{"formula": "rhombohedral Ra4PbF10", "sg": "#166", "xc": "r2SCAN", "average electron effective mass [m0]": 0.55}
{"formula": "trigonal NaLiOsCl6", "sg": "#163", "xc": "r2SCAN", "average electron effective mass [m0]": 18.00}
{"formula": "tetragonal AgPb4O4Cl", "sg": "#85", "xc": "r2SCAN+rVV10", "average electron effective mass [m0]": 0.65}
{"formula": "cubic Rb2TcI6", "sg": "#225", "xc": "r2SCAN+rVV10", "average electron effective mass [m0]": 1.20}
{"formula": "monoclinic Ca9Fe2N8", "sg": "#12", "xc": "r2SCAN", "average electron effective mass [m0]": 4.50}
{"formula": "KCaGeCl5", "sg": "C2/c", "xc": "r2SCAN+rVV10", "average electron effective mass [m0]": 1.90}
{"formula": "Na3H2F", "sg": "C2/c", "xc": "r2SCAN", "average electron effective mass [m0]": 0.62}
{"formula": "monoclinic C10H8Br4N2Pt", "sg": "#7", "xc": "r2SCAN+rVV10", "average electron effective mass [m0]": 7.20}
{"formula": "trigonal FrAg3S2", "sg": "#164", "xc": "r2SCAN+rVV10", "average electron effective mass [m0]": 0.55}
{"formula": "cubic BaU2N4", "sg": "#227", "xc": "r2SCAN", "average electron effective mass [m0]": 1.60}
{"formula": "Na2PuBr2Cl4", "sg": "C2/m", "xc": "r2SCAN+rVV10", "average electron effective mass [m0]": 30.00}
{"formula": "hexagonal VS (vanadium monosulfide)", "sg": "#194", "xc": "r2SCAN", "average electron effective mass [m0]": 1.60}